Calculated properties

Within r2SCANh, a substitutional Se impurity at the S site in stannite Cu2CdSnS4 in I-42m, No. 121 (substituted fraction x = 1/16) is found to have a theoretical electronic gap between occupied and empty levels of 0.888 eV.
Within LDA, SnGeSi in Pm, No. 6 is found to have a theoretical electronic gap between occupied and empty levels of 0.000 eV.